Simulation summary

The reaction Si-O + CH3OH → Si-OCH3 + H-O of one molecule with one Si-O bond in porous OSG (SiCOH) network of composition Si27C18O45H54 with three Si atoms for every two methyl groups (one representative site, d(Si–O) = 1.62 Å, ∠Si–O–Si = 139°, attacked Si bound to 3 O + 1 C, leaving O to 2 Si) was studied in PBE0-D3(BJ) on r²SCAN+rVV10 geometries (remark: barely checked against measurements; the glass is a bond-switching model; probably about 0.2 eV too low, to judge by coupled cluster on molecules), where its transition-state energy relative to the gas-phase molecule and pristine glass equals 1.56 eV and its activation energy relative to the molecule's lowest-energy state next to the bond equals 1.97 eV.

Within ωB97X-D3(BJ), the product complex of the gas-phase abstraction Ti(N(CH3)2)2Cl2 + O → Ti(CH3NCH2)(N(CH3)2)Cl2 + OH (spin triplet) is found to have a r_C–H (bond cleaved in the reaction) of 4.51 Å, a C-H Mayer bond order (bond broken by the reaction) of 0.00, an O–H separation for the bond created by the reaction of 0.96 Å and an O-H Mayer bond order (bond formed by the reaction) of 0.96.

The reaction OH* + H2O2 → OOH* + H2O (surface group's replacement) on hydroxylated hexagonal La2O3(0001) at a coverage of 10.0 OH per nm² (A = 1.20 nm² per surface cell) was studied in r²SCAN+rVV10 (remark: the product isn't quite the equation's), where its bond distance of the new La-O bond in the product state equals 2.58 Å.

Within r²SCAN on HSE06 geometries, vanadium on the silicon site neighboring magnesium on the silicon site in 4H-silicon carbide (4H polytype, charge +1, spin 1, on the hexagonal site of Si and the quasi-cubic site of Si, about Cs symmetry, nucleus: Mg with 4 C at 2.09 to 2.16 Å, part of the defect, 2.12 Å from the atom with the most spin) (remark: the isotropic part lacks core polarization) is found to have an A_iso(²⁵Mg) of 6.06 MHz and an anisotropic ²⁵Mg hyperfine coupling constant b (A∥ = a + 2b) of 1.52 MHz.

The etch step (*O)SiF3 + HF(g) + HF(g) → *OH + HF(g) + SiF4(g) (HF breaking the last Si-O back bond, with a second HF as the proton's relay; once the site has reacted with 2 HF) on (101) α-cristobalite SiO2 bearing 4.9 NH2 groups per nm² (simulation cell of 1.63 nm²) was studied in r²SCAN+rVV10 (remark: a proton is already shared or passed in the adsorbed state; other bonds change too; the surface is metastable, as it has a lower form), where its zero-point energy correction to the barrier relative to the adsorbed reactant equals -0.14 eV and its zero-point energy correction to the co-adsorption energy of the two reactant molecules equals 0.22 eV.

Within HSE06 on r²SCAN+rVV10 geometries, vacancy-compensated layered hexagonal AlN (buckling fixed at zero, 12.5 cation% Mg, 4.17% of N sites vacant) (unstressed, disorder represented by a single Al42Mg6N46 quasirandom cell) (remark: not checked against measurements) is found to have an energy relative to the wurtzite-type (B4) structure of 133.5 meV per formula unit.

Within r²SCAN+rVV10, α-Al2O3(1-102) (initially bare) at a coverage of 6.6 HF/nm² (surface area of 1.22 nm² per cell) is found to have a back-bond scission count per cell of 0.

Within RPBE on r²SCAN geometries, interstitial K in amorphous TiB2 (starting positions at the largest voids, after relaxation, mean over sites) (remark: the same calculation in r2SCAN missed its lab check; a learned potential made the glass; single hops understate the barrier to diffusion) is found to have a lowest single-hop migration barrier of 3.60 eV and a solution energy at the transition state of the lowest-barrier hop (bulk K reference) of 7.96 eV.